DFT results

DFT (LDA) run on CaH6Mg2 in P4/mmm, ε_biax = +2.4% in the (110) plane, all other strains zero finished: lowest ω_opt(Γ) (< 0 if imaginary) = 129.9 1/cm, ε∞ (isotropic average) = 4.137, n∞ (orientational average) = 2.034